DFT results

At the r²SCAN+rVV10, averaged at 300 K level, YInF6 [Pmn21] shows an average effective mass of holes of 8.60 m₀.
According to DFT-r2SCAN, Li2ZnSnS4 [Pc] has a theoretical density of 3.16 g/cm^3, an energy above the convex hull of competing phases of -18 meV atom⁻¹ and an E_coh of 3.52 eV atom⁻¹. In experiments on Li2ZnSnS4 (phase not stated), the density is 3.173 g/cm³ (calculated from X-ray cell).
According to DFT-r2SCAN, CaB2C2 [I4/mcm] has a ΔH_f of -0.4 eV atom⁻¹.
At the rev-vdW-DF2 level, 6R-lead diiodide [No. 166] shows a calculated minimum vertical gap between the valence and conduction bands of 2.16 eV. Measurements on PbI2 (P-3m1) find a band gap of 2.3 eV.